DFT results

We ran vdW-DF3-opt2 on PbZnSn$_{2}$Se$_{4}$ (No. 12) (remark: doubtful: it includes the strain energy of another functional's geometry) and found that its formation enthalpy is -0.4 eV per atom.

When ZrIr (No. 63) is calculated with r²SCAN+SOC, the formation enthalpy is -0.9 eV per atom.

When CuHf$_{3}$N$_{4}$ (No. 221) is calculated with HSE (remark: doubtful: it includes the strain energy of another functional's geometry), the formation enthalpy is -1.3 eV per atom.

We ran r²SCAN+D3(BJ)-ATM on YGe$_{2}$TaO$_{8}$ (No. 82) and found that its formation enthalpy is -2.7 eV per atom.

We ran PET-MAD-S 1.6 (machine-learned potential) on MoCuAl4 (I4/mmm) and found that its formation enthalpy is -0.1 eV per atom.

When Mo$_{3}$CP$_{2}$ (No. 155) is calculated with HSE (remark: doubtful: it includes the strain energy of another functional's geometry), the formation enthalpy is -0.4 eV per atom.

When Co$_{3}$CuAl$_{4}$ (No. 123) is calculated with r²SCAN, the formation enthalpy is -0.5 eV per atom.

We ran r²SCAN on FrCuS (No. 63) and found that its formation enthalpy is -0.9 eV per atom.

We ran r²SCAN on CrCuTe$_{4}$ (No. 10) and found that its formation enthalpy is -0.2 eV per atom.

When Ga$_{3}$Al$_{2}$P$_{4}$Sb (No. 160) is calculated with HSE, the formation enthalpy is -0.5 eV per atom.

We ran GGA-PBEsol on Be$_{2}$CuAlS$_{4}$ (No. 121) and found that its formation enthalpy is -1.0 eV per atom.

When HfV$_{3}$B$_{8}$ (No. 191) is calculated with LDA+SOC (remark: doubtful: it includes the strain energy of another functional's geometry), the formation enthalpy is -0.8 eV per atom.

When GaAl$_{3}$Sb$_{2}$As$_{2}$ (No. 25) is calculated with GGA-PBEsol, the formation enthalpy is -0.2 eV per atom.

When La$_{4}$Pb$_{3}$SiO$_{4}$ (No. 107) is calculated with MACE-MPA-0 (machine-learned potential), the formation enthalpy is -2.1 eV per atom.

We ran r²SCAN+SOC on BaLa$_{2}$Au (No. 99) and found that its formation enthalpy is -0.4 eV per atom.

We ran AM05 on TaIrCoAl (No. 160) (remark: doubtful: it includes the strain energy of another functional's geometry) and found that its formation enthalpy is -0.6 eV per atom.

We ran PET-MAD-S 1.6 (machine-learned potential) on Ga$_{4}$AlP$_{3}$NSb (No. 8) and found that its formation enthalpy is -0.4 eV per atom.

When CsVOBr$_{3}$Cl (No. 1) is calculated with r²SCAN+rVV10, the formation enthalpy is -1.8 eV per atom.

We ran HSE on Mg$_{2}$CdO$_{3}$ (No. 71) (remark: doubtful: it includes the strain energy of another functional's geometry) and found that its formation enthalpy is -1.5 eV per atom.

We ran MS-B86bl on CaPdBi (No. 216) and found that its formation enthalpy is -0.7 eV per atom.

When SrCdSn2O6 (R3) is calculated with r²SCAN+D3(BJ)-ATM, the formation enthalpy is -2.1 eV per atom.

When Al2NiSi (P63/mmc) is calculated with HSE (remark: doubtful: it includes the strain energy of another functional's geometry), the formation enthalpy is -0.1 eV per atom.

When BaAgAl2 (R-3m) is calculated with r²SCAN, the formation enthalpy is -0.2 eV per atom.

When Li$_{3}$Sc$_{3}$Ag$_{3}$AlGa$_{2}$ (No. 44) is calculated with GGA-PBEsol, the formation enthalpy is -0.4 eV per atom.